Simulation summary

At the HSE level, Na3CrPu2Se6 [C2/m, No. 12] shows a computed band-gap energy of 1.11 eV.

At the r2SCAN+rVV10 level, Tl2PuSbSe4 [P2/m, No. 10] shows a computed band-gap energy of 0.63 eV.